Computed values

Mg2RuIn (Cmcm)
functional: PBEsol
density of states within about 0.4 eV of the Fermi level: 0.553 states/eV per atom

TaIr (Pmma), Nb substituting for Ta (site 2 of 2), 4.17% Nb
functional: r2SCAN
remark: doubtful: the cells may differ in a second way, such as a distortion that only some of them made, so their differences needn't come from the stated change
density of states within about 0.4 eV of the Fermi level: 0.609 states/eV per atom

α-diplatinum silicide, substitutional indium on the platinum site, 1 in 16
functional: PBEsol
density of states within about 0.4 eV of the Fermi level: 0.326 states/eV per atom

D019 InTi3 (P6_3/mmc, #194), substitutional sodium on the titanium site, 16.7% Na
functional: PBEsol
density of states within about 0.4 eV of the Fermi level: 1.325 states/eV per atom

La3Ru (Pnma)
functional: optB86b-vdW
density of states within about 0.4 eV of the Fermi level: 1.176 states/eV per atom

InPd14Zr (P4/mmm, #123), neutral palladium vacancy (site 2 of 5), 32-atom cell
functional: AM05
density of states within about 0.4 eV of the Fermi level: 1.072 states/eV per atom

Hf4SSe6Te (P3m1, #156), substitutional arsenic on the selenium site (site 6 of 6), 1 in 24
functional: HSE06+D3(BJ)
density of states within about 0.4 eV of the Fermi level: 0.096 states/eV per atom

CGe6Si6Sn (P1, #1)
functional: GFN1-xTB (tight binding)
density of states within about 0.4 eV of the Fermi level: 0.097 states/eV per atom

Ge3Mo12Pt (Pmmm, #47), substitutional tin on the germanium site (site 2 of 2), 1 in 6
functional: PBEsol
density of states within about 0.4 eV of the Fermi level: 0.538 states/eV per atom

TiAl3-type Pd3Ta, substitutional rhenium on the palladium site (site 2 of 2), 3.7% Re
functional: HSE06
density of states within about 0.4 eV of the Fermi level: 0.338 states/eV per atom

2H-TaS2 (P63/mmc), Hf substituting for Ta, 1 in 8
functional: r2SCAN+D3(BJ)
remark: doubtful: the cells may differ in a second way, such as a distortion that only some of them made, so their differences needn't come from the stated change
density of states within about 0.4 eV of the Fermi level: 0.518 states/eV per atom

MgSc3Se8Y3 (R-3m, #166)
functional: LDA
density of states within about 0.4 eV of the Fermi level: 0.317 states/eV per atom

Ge3Ir4SiZr4 (Pm, #6)
functional: r2SCAN+rVV10
density of states within about 0.4 eV of the Fermi level: 0.512 states/eV per atom
energy of mixing from ZrIrGe and ZrIrSi in the Pnma structure: -2.722 meV/atom

Cu2BSe3 (Cmc21)
functional: PBEsol
density of states within about 0.4 eV of the Fermi level: 0.517 states/eV per atom

A15 AuTa3, substitutional iron on the tantalum site, 1 in 24
functional: r2SCAN
density of states within about 0.4 eV of the Fermi level: 0.987 states/eV per atom
spin polarisation near the Fermi level: -5.98 %
net spin moment of the cell: 2.626 μB
largest spin moment on one atom: 2.711 μB

Ruddlesden–Popper SRO327 (Ccce, #68), substitutional iron on the ruthenium site, 1 in 8
functional: r2SCAN
density of states within about 0.4 eV of the Fermi level: 0.177 states/eV per atom
spin polarisation near the Fermi level: -90.43 %
net spin moment of the cell: 20 μB
largest spin moment on one atom: 3.902 μB

CNSc3Sn (P-3m1, #164), substitutional sulfur on the nitrogen site, 1 in 6
functional: LDA
density of states within about 0.4 eV of the Fermi level: 0.370 states/eV per atom

D03-ordered triiron aluminide, substitutional tantalum on the iron site (next to 8 Fe), 1 in 24
functional: r2SCAN+rVV10
density of states within about 0.4 eV of the Fermi level: 0.788 states/eV per atom
spin polarisation near the Fermi level: -54.12 %
net spin moment of the cell: 54.18 μB
largest spin moment on one atom: 2.712 μB

AgPt6Zr (P4/mmm, #123)
functional: HSE06
density of states within about 0.4 eV of the Fermi level: 0.628 states/eV per atom
shear modulus (Hill average): 74.96 GPa
Young's modulus (Hill average): 202.4 GPa
elastic constant C11: 299.9 GPa
elastic constant C12: 191.0 GPa
elastic constant C13: 188.2 GPa

GaHf2Pt9 (P4/mmm, #123)
functional: PBEsol
density of states within about 0.4 eV of the Fermi level: 0.371 states/eV per atom

CaIr2Zr (P4/mmm, #123), neutral antisite zirconium on the iridium sublattice, 32-atom cell
functional: HISS
density of states within about 0.4 eV of the Fermi level: 0.301 states/eV per atom

Sc5RuAu4 (P4/mmm)
functional: LAK
density of states within about 0.4 eV of the Fermi level: 0.596 states/eV per atom

C4TaTi4V3 (R3m, #160), neutral vanadium vacancy, 24-atom cell
functional: MS-PBEl
density of states within about 0.4 eV of the Fermi level: 0.664 states/eV per atom

Pt2CuAl (P4/mmm)
functional: r2SCAN+rVV10
density of states within about 0.4 eV of the Fermi level: 0.205 states/eV per atom

Ca2Cu9Sr (C2/m, #12)
functional: HISS
density of states within about 0.4 eV of the Fermi level: 0.312 states/eV per atom

TaGeTe4 (Cmc21)
functional: HSE06+D3(BJ)
density of states within about 0.4 eV of the Fermi level: 0.329 states/eV per atom

Hf4SSe5Te2 (P3m1, #156)
functional: rev-vdW-DF2
density of states within about 0.4 eV of the Fermi level: 0.232 states/eV per atom

AlB2P3 (P6_3mc, #186), substitutional silicon on the boron site (site 2 of 2), 1 in 16
functional: PBEsol
density of states within about 0.4 eV of the Fermi level: 0.157 states/eV per atom

pentaniobium trisilicide (Fmmm, #69), substitutional platinum on the niobium site (11-fold site), 1 in 20
functional: r2SCAN
density of states within about 0.4 eV of the Fermi level: 0.401 states/eV per atom

Sc2IrAl (P4/mmm), neutral Sc vacancy, 32-atom cell
functional: vdW-DF2
density of states within about 0.4 eV of the Fermi level: 0.532 states/eV per atom

Ba4Ca5Sr4 (P-1, #2), neutral antisite calcium on the barium sublattice, 26-atom cell
functional: HSE06
density of states within about 0.4 eV of the Fermi level: 1.093 states/eV per atom

Al9NbTaW (Fmm2, #42)
functional: rev-vdW-DF2
density of states within about 0.4 eV of the Fermi level: 0.321 states/eV per atom